Simulation summary

We ran HSEsol on HfPo (space group P6<sub>3</sub>/mmc) and found that its density of states within about 0.2 eV of the Fermi level is 0.278 states/eV per atom.